{"compound": "Ag at the Σ3 symmetric tilt GB (coherent twin, plane (112), axis [1-10]) in bcc Mo", "system": "1.37 at/nm² of solute", "method": "PBEsol", "remark": "the same calculation in r2SCAN missed its lab check", "segregation energy from its most stable site in bulk Mo (negative if bound) (most stable site) [eV]": -0.37}